Task: estimate the PBE+U result for Y₂CrFeO₆ (P2₁/c, monoclinic).
Answer: maximum local spin moment 4.270 μB

Task: estimate the PET-OMAD-S (machine-learned potential) result for TaNb₂WC₄ (R3m, rhombohedral).
Answer: average volume per atom 11 Å³/atom

Q: What does SevenNet-l3i5 (machine-learned potential) give for Ba₃HfSn₂O₉ (P4/mmm, tetragonal) (remark: without LO-TO splitting)?
A: The highest optical phonon frequency at Γ is 682 cm-1.

Task: estimate the PET-MAD-S 1.6 (machine-learned potential) result for NaKHgTe2 (P-4m2).
Answer: average volume per atom 37 Å³/atom

Task: estimate the r²SCAN result for La₂LuAlO₆ (C2/m, monoclinic) (-3.6% uniaxial strain along [010], other dimensions held) (remark: doubtful).
Answer: directionally averaged hole effective mass (harmonic mean) 1.284 m_0

Q: What does PBE give for 4H-ZnS (P6₃mc, hexagonal) (-0.8% biaxial strain in the (0001) plane)?
A: The εzz (z normal to the (0001) plane) is 0.475 %.

Q: What does LAK give for Mo2AlNi (Pmm2) (at 8 GPa)?
A: The density of states at the Fermi level is 0.996 states/eV per atom and the average Fermi velocity is 2.484 10⁵ m/s.

Q: What does PBE give for HfO₂ (P4₂/nmc, tetragonal) (+4.5% shear strain between [001] and [100])?
A: The strain energy Es is 0.396 meV/atom and the τ_shear is 0.253 GPa.